First-principles data

compound, case, method, remark, internuclear distance of the molybdenum-hydrogen bond [Å], shortest Mo–Mo bond length [Å], d_max(Mo–Mo) [Å], Mo–Si(ads) bond length [Å]
clean Mo(110) surface, "surface Mo atom (bonded to H and 10 Mo, and to Si of the adsorbate; level with the adsorbate-free surface's top heavy atom; one of 2 alike) beside intact adsorbed SiH2(NEt2)2, coverage 0.65 per nm²", r²SCAN+rVV10, "at best metastable, as a reacted form is lower", 1.83, 2.66, 3.21, 2.49